DFT results

Q: What does r2SCAN+SOC give for CsTlZnCl4 in P21/m?
A: The valence-band spin splitting is 0.00 meV, the spin-splitting parameter α of the valence band is 0.00 eV Å, the SOC-induced conduction-band spin splitting is 0.00 meV and the coefficient α of the linear-in-k spin splitting in the conduction band is 0.00 eV Å.

Q: What does DFT (r2SCAN) give for the strontium bismuth fluoride SrBi2F11 in Ibam, orthorhombic?
A: The ε2^inter(3 eV) is 0.76 and the ε2^inter(5 eV) is 0.32.

Task: estimate the hybrid DFT (HSE06) result for the indium chromium selenide InCrSe3 in P21/m, monoclinic.
Answer: calculated energy gap 0.98 eV

Q: What does r2SCAN shifted to the HSE06 gap give for Li3CuB3O7 in P-1?
A: The long-wavelength refractive index is 1.62, the high-frequency dielectric constant is 2.61, the refractive index at 589 nm is 1.63, the birefringence Δn at long wavelengths is 0.157, the birefringence value (Δn) at λ = 589 nm is 0.168 and the Abbe number Vd is 48.